{"formula": "tetragonal ScAg2", "sg": "I4/mmm", "case": "(1 1 0) facet, 12.6 Å slab", "xc": "vdW-DF-cx", "work function Φ [eV]": 3.8}
{"formula": "rhombohedral TiSn2Se6", "sg": "R-3", "case": "atomically thin sheet, 1L nanosheet", "xc": "PBE+D3(BJ)", "work function Φ [eV]": 5.9}
{"formula": "beta-Ag2Te", "case": "(0 1 0) facet, 8.8 Å slab", "xc": "PBEsol", "work function Φ [eV]": 4.7}
{"formula": "monoclinic PdNi5Al6", "sg": "C2/m", "case": "(0 0 1) facet, 6.1 Å slab", "xc": "BLYP", "work function Φ [eV]": 4.1}
{"formula": "rhombohedral MnFePtNi", "sg": "R3m", "case": "(11-20) facet, 5.3 Å slab", "xc": "PBEsol", "remark": "not the ground state", "work function Φ [eV]": 4.5}
{"formula": "tetragonal ScInN2", "sg": "P4/mmm", "case": "(1 1 0) facet, 11.5 Å slab", "xc": "PBEsol", "work function Φ [eV]": 4.0}
{"formula": "AgAuSSe", "sg": "R3m", "case": "(11-20) surface, 6.0 Å film", "xc": "LDA", "work function Φ [eV]": 5.5}
{"formula": "orthorhombic PdNiSi2", "sg": "Pmc21", "case": "(0 1 0) facet, 17.8 Å slab", "xc": "PBE", "work function Φ [eV]": 4.3}
{"formula": "Y2BNBr2", "case": "P incorporated on the N sublattice in a sheet, site fraction 1/4", "xc": "vdW-DF-cx", "remark": "doubtful", "work function Φ [eV]": 4.4}
{"formula": "rock-salt HfN", "sg": "Fm-3m", "case": "(0 0 1) facet, 9.1 Å slab", "xc": "PBEsol", "work function Φ [eV]": 2.3, "measured": "HfN (Fm-3m): work function 3.7 eV"}
{"formula": "tetragonal TiTaRu2", "sg": "P4/mmm", "case": "(1 1 0) facet, 6.5 Å slab", "xc": "r²SCAN", "work function Φ [eV]": 4.6}
{"formula": "cubic IrCoAl2", "sg": "Fm-3m", "case": "(1 1 0) facet, 12.4 Å slab", "xc": "r²SCAN", "work function Φ [eV]": 5.0}
{"formula": "orthorhombic NiAuSn8", "sg": "C222", "case": "(0 1 0) facet, 11.6 Å slab", "xc": "PBE", "work function Φ [eV]": 4.1}
{"formula": "Ni2PI", "sg": "Pmn21", "case": "(100) surface, 3.5 Å film", "xc": "PBE", "work function Φ [eV]": 5.0}
{"formula": "orthorhombic PdAg2", "sg": "Immm", "case": "(0 0 1) facet, 17.3 Å slab", "xc": "PBE", "work function Φ [eV]": 4.4}
{"formula": "fluorite-type CoSi2", "sg": "Fm-3m", "case": "(111) surface, 12.4 Å film", "xc": "PBEsol", "work function Φ [eV]": 5.0, "measured": "CoSi2 (Fm-3m): work function 4.62 eV (polycrystal)"}